Compound	System	Method	Remark	Si 2p3/2 core-level binding energy (CLBE, from the surface's pre-adsorption vacuum level, aligned to one measured peak) [eV]	Si 2p3/2 BE shift from the substrate signal [eV]
bare Si(100) slab with p(2×2) dimer buckling	surface Si atom (bonded to 3 Si, and to Al of the adsorbate; 0.2 Å below the adsorbate-free surface's top heavy atom) beside intact adsorbed AlMe2(OiPr), at a coverage of 0.85/nm²	HSE06 ΔSCF on r2SCAN+rVV10 geometries	its lab check passed, but had no case like this; at best metastable, as a reacted form is lower	103.89	-0.40
α-cristobalite SiO2(101) with 4.9 Q³ silanols/nm²	Si atom (in C5H13O2Si; bonded to 2 O and C, and to O of the surface) of the adsorbed product of the step O-H* + Si(nPr)(OMe)3 → O-Si(nPr)(OMe)2* + MeOH, at a coverage of 0.61/nm²	PBEsol ΔSCF on r2SCAN+rVV10 geometries	its lab check passed, but had no case like this; the product may have lower forms	107.80	-0.61